When TlNpCl5 (thallium neptunium chloride) (C2/c) is calculated with r2SCAN+rVV10, the electron mass (at 2° from c) is 13 m_e and the electron mass (at 2° from the normal to the bc plane) is 46 m_e.
We ran r2SCAN+U on Ra2Fe2O5 (radium iron oxide) (P4/mmm) and found that its net moment is 0.0 μB per atom.
We ran r²SCAN on Ti2MnCo9 intermetallic (R3m) and found that its net moment is 1.2 μB per atom.
When Sc4GaSnN (scandium gallium tin nitride) (Cmcm) is calculated with r²SCAN, the reflectance (450 nm) is 41 %, the reflectance (550 nm) is 43 %, the reflectance (633 nm) is 48 % and the reflectance (650 nm) is 49 %.